Q: What does rev-vdW-DF2 give for Hg substituting for Ag in Ag3AsO4 (P-43n) (16.7% Hg)?
A: The density of states within about 0.4 eV of the Fermi level is 0.116 states/eV per atom.

Q: What does DFT (r2SCAN) give for Hg2PoTe (P4/mmm, tetragonal)?
A: The density of states within about 0.4 eV of the Fermi level is 0.552 states/eV per atom.

Q: What does DFT (r2SCAN) give for V3CrFe10 (Amm2) (remark: doubtful)?
A: The density of states within about 0.4 eV of the Fermi level is 0.566 states/eV per atom, the spin polarisation near the Fermi level is -29.68 % and the largest spin moment on one atom is 2.792 μB.

Q: What does DFT (r2SCAN) give for a Ge substitutional on Al in AlIr4La2Sn3 (P-4m2, tetragonal) (1 out of 4)?
A: The density of states within about 0.4 eV of the Fermi level is 0.569 states/eV per atom.

Task: estimate the DFT (LDA) result for a Ga substitutional on Sn in Fe2MnNSn (P4/mmm, tetragonal) (x_Ga = 25%) (remark: doubtful).
Answer: density of states within about 0.4 eV of the Fermi level 1.179 states/eV per atom, spin polarisation near the Fermi level -2.76 % and net spin moment of the cell 0.648 μB

Q: What does rMS-RPBEl give for AuCo2Cu3Sn6 (P312, trigonal)?
A: The density of states within about 0.4 eV of the Fermi level is 0.486 states/eV per atom.

Task: estimate the hybrid DFT (HSE06) result for a neutral Al monovacancy (8-fold site) in AgAl3Ni2 (P4/mmm, tetragonal) (24-atom supercell).
Answer: density of states within about 0.4 eV of the Fermi level 0.304 states/eV per atom

Q: What does hybrid DFT (HSE06) give for a neutral Au monovacancy (7-fold site) in Au4In2Sb (P21/m, monoclinic) (28-atom supercell)?
A: The density of states within about 0.4 eV of the Fermi level is 0.349 states/eV per atom.

Task: estimate the hybrid DFT (HSE06) result for a Sb substitutional on Ir in Al3Ir (P63/mmc, hexagonal) (x_Sb = 25%).
Answer: density of states within about 0.4 eV of the Fermi level 0.204 states/eV per atom

Q: What does hybrid DFT (HSE06) give for AlBaPdSr (R3m, rhombohedral)?
A: The density of states within about 0.4 eV of the Fermi level is 0.753 states/eV per atom.

Q: What does DFT (r2SCAN) give for C3N5Nb5V3 (P3m1, trigonal)?
A: The density of states within about 0.4 eV of the Fermi level is 0.495 states/eV per atom.

Q: What does OFR2 give for a neutral Ca monovacancy in Ca2Pd9Zr (P4/mmm, tetragonal) (24-atom supercell)?
A: The density of states within about 0.4 eV of the Fermi level is 0.789 states/eV per atom.

Q: What does PBEsol+SOC give for neodymium ditelluride (NdTe2) (P4/nmm, tetragonal) (remark: doubtful)?
A: The density of states within about 0.4 eV of the Fermi level is 1.885 states/eV per atom.

Task: estimate the DFT (PBEsol) result for Hf3Si (Pm-3n).
Answer: density of states within about 0.4 eV of the Fermi level 1.071 states/eV per atom

Task: estimate the DFT (PBEsol) result for N substituting for O (next to 6 Ba) in Ba3NiO5 (I4/mcm) (1 in 20).
Answer: density of states within about 0.4 eV of the Fermi level 0.630 states/eV per atom, spin polarisation near the Fermi level -0.45 %, net spin moment of the cell 11.88 μB and largest spin moment on one atom 1.738 μB

Task: estimate the r2SCAN+SOC result for a Nb substitutional on Hf in HfPd4Sc3 (R-3m, rhombohedral) (1 out of 4).
Answer: density of states within about 0.4 eV of the Fermi level 0.747 states/eV per atom

Task: estimate the hybrid DFT (HSE06) result for a C substitutional on P (site 1 of 2) in P4SbY5 (R-3m, rhombohedral) (1 out of 12).
Answer: density of states within about 0.4 eV of the Fermi level 0.133 states/eV per atom

Q: What does DFT (r2SCAN) give for an In substitutional on Zn in IrMg2Zn2 (C2/c, monoclinic) (1 out of 12)?
A: The density of states within about 0.4 eV of the Fermi level is 0.331 states/eV per atom.

Q: What does SCAN+rVV10 give for CaIn6Pd6 (Immm, orthorhombic)?
A: The density of states within about 0.4 eV of the Fermi level is 0.479 states/eV per atom.

Q: What does HISS give for a Pb substitutional on Tl in thallium monotelluride (TlTe) (C2/c, monoclinic) (1 out of 16) (remark: doubtful)?
A: The density of states within about 0.4 eV of the Fermi level is 0.120 states/eV per atom.

Q: What does DFT (PBEsol) give for a neutral Pt monovacancy in Ga2PtZr (Pnma, orthorhombic) (32-atom supercell)?
A: The density of states within about 0.4 eV of the Fermi level is 0.340 states/eV per atom.

Task: estimate the DFT (PBEsol) result for Ga substituting for Al in SrScPd2Al (I-4m2) (1 in 5).
Answer: density of states within about 0.4 eV of the Fermi level 0.710 states/eV per atom

Q: What does vdW-DF3-opt2 give for a neutral Ir vacancy (site 3 of 3) in WIr2Rh (Amm2) (32-atom cell)?
A: The density of states within about 0.4 eV of the Fermi level is 0.634 states/eV per atom.

Task: estimate the r2SCAN+SOC result for Al2BaMg6 (P4/mmm, tetragonal).
Answer: density of states within about 0.4 eV of the Fermi level 0.388 states/eV per atom